We ran r2SCAN meta-GGA on triclinic Ba2Sr2Ca3 (space group P-1, No. 2) and found that its lattice constant a is 4.071 Å, its lattice constant b is 10.14 Å, its lattice constant c is 10.31 Å, its density is 2.597 g/cm³, its mean distance to the nearest neighbour is 3.990 Å and its shortest distance between two atoms is 3.969 Å. We ran r²SCAN+D3(BJ) on TaSn3S7Se (space group P3m1) and found that its lattice constant a is 3.608 Å and its lattice constant c is 23.90 Å. We ran r2SCAN meta-GGA on the In_Ge defect in tetragonal LaIr2SnGe (space group P4/nmm, No. 129) (1 in every 8 substituted) and found that its lattice constant a is 4.437 Å, its lattice constant c is 10.48 Å, its mean distance from the doped site to its 4 nearest neighbours is 2.649 Å and its change in volume per atom is 0.869 %. We ran r2SCAN meta-GGA on TaRuFeAl (space group F-43m) and found that its lattice constant a is 6.023 Å, its density is 11.09 g/cm³, its mean distance to the nearest neighbour is 2.608 Å and its shortest distance between two atoms is 2.608 Å.